Computed values

With DFT-PBEsol, we obtain for Cu2 Ge1 Si1 Y1 (No. 107) an energy of formation of -0.61 eV/atom.
Calculations on W6ReMo (P-4m2) (1 + 1 superlattice) with optB86b-vdW (remark: doubtful: it includes the strain energy of another functional's geometry) yield an energy of formation of 0.11 eV/atom.
Calculations on Mo1 S2 Se2 W1 (No. 187) (superlattice with 2/2 periodicity) with SCAN (remark: doubtful: it includes the strain energy of another functional's geometry) yield an energy of formation of -0.72 eV/atom.
Calculations on silver niobate (No. 167) with DFT-PBEsol yield an energy of formation of -1.93 eV/atom.
With DFT-PBEsol, we obtain for CoNi2Cu3 (P3m1) an energy of formation of 0.03 eV/atom.
With r²SCAN+D3(BJ), we obtain for Ge1 Pt2 Si1 (No. 31) (remark: doubtful: it includes the strain energy of another functional's geometry) an energy of formation of -0.59 eV/atom.
With revPBE, we obtain for Al1 In2 Sb3 (No. 156) (remark: doubtful: it includes the strain energy of another functional's geometry) an energy of formation of -0.16 eV/atom.
Calculations on a sheet of NbS2 with SevenNet-0 (machine-learned potential) (remark: doubtful: it includes the strain energy of another functional's geometry) yield an energy of formation of -1.01 eV/atom.
With DFT-PBE, we obtain for Al1 Cu2 Ir1 Mo2 Ni2 (No. 47) (superlattice with 1/1 periodicity) an energy of formation of 0.04 eV/atom.
With SevenNet-0 (machine-learned potential), we obtain for Hf1 N4 Nb2 Ti1 (No. 10) an energy of formation of -1.39 eV/atom.
Calculations on Co1 Mn1 O6 Ru2 (No. 146) (superlattice with 1/1 periodicity) with WC (remark: not the ground state) yield an energy of formation of -1.17 eV/atom.
Calculations on Ag2 Cu1 In1 (No. 25) with DFT-PBE yield an energy of formation of 0.07 eV/atom.
With DFT-PBE, we obtain for Hf1 N2 Ti1 (No. 12) an energy of formation of -1.73 eV/atom.
With rVV10, we obtain for Pd1 Pt1 Se2 Te2 (No. 3) (superlattice with 2/2 periodicity) (remark: doubtful: it includes the strain energy of another functional's geometry) an energy of formation of -0.25 eV/atom.
Calculations on Cd2SSe (P-4m2) with DFT-r2SCAN (remark: doubtful: it includes the strain energy of another functional's geometry) yield an energy of formation of -0.76 eV/atom.
Calculations on yttrium niobate (No. 119) with DFT-PBE (remark: doubtful: it includes the strain energy of another functional's geometry) yield an energy of formation of -3.05 eV/atom.